DFT results

Formula & Symmetry & Functional & Remark & Magnetic moment per atom [Bohr magnetons per atom] \\
\hline
Ac$_2$MgGeO$_6$ & R$\bar{3}$, No. 148 & SCAN & - & 0.00 \\
Ti$_5$Re$_3$Pt & P3m1, No. 156 & LDA & - & 0.00 \\
Li$_4$Ni(PO$_4$)$_2$ & P2$_1$/c, No. 14 & r²SCAN+U & the magnetic order is undecided & 0.00 \\
La$_2$AlN$_3$ & C2/c, No. 15 & r²SCANh & - & 0.00 \\
Al$_{23}$VTe$_{14}$S$_{22}$ & P1, No. 1 & r²SCAN+rVV10 & the magnetic order is undecided & 0.03 \\
La$_2$Pd$_3$Ga$_5$ & Ibam, No. 72 & r2SCAN & - & 0.00 \\
pyrochlore lanthanum cerate & - & r²SCAN+rVV10 & - & 0.00 \\
Cs$_6$AlSb$_3$ & P6$_3$/mmc, No. 194 & r²SCAN+rVV10 & - & 0.00 \\
ordered In$_{0.25}$Ga$_{0.75}$ & I$\bar{4}$2d, No. 122 & r²SCAN+rVV10 & - & 0.00 \\
Ca$_3$MnN$_3$ & R$\bar{3}$c, No. 167 & r2SCAN & - & 0.29 \\
TiNbTe$_4$ & C2/m, No. 12 & r²SCAN+D4 & the magnetic order is undecided & 0.00 \\
K$_2$NaSrCaY$_3$Mn$_4$O$_{16}$ & P$\bar{1}$, No. 2 & r2SCAN & the magnetic order is undecided & 0.43 \\
KNi2AlGe & P4/nmm & r²SCAN+rVV10 & - & 0.00 \\
Ga4Sb3As & Pmn21 & r²SCAN+rVV10 & - & 0.00 \\
Ti$_2$Ru$_2$PtTe & I4/mmm, No. 139 & r2SCAN & - & 0.00 \\
BeGaAsTe & P222$_1$, No. 17 & r²SCAN+rVV10 & - & 0.00 \\